Simulation summary

neutral Mn atom interacting with a neutral Br atom in vacuum, lowest electronic state found, relative to the separated-atom limit by scalar-relativistic Hartree-Fock (remark: not checked against measurements) → interaction energy (2 Å apart) -0.968 eV
diamond-cubic germanium, Au interstitial (Au_i), charge state +1 by r2SCAN (remark: rough, as an atom is too loosely held to be harmonic) → stretching force constant between Au and Ge (the 6 nearest Ge) 4.7 eV/Å²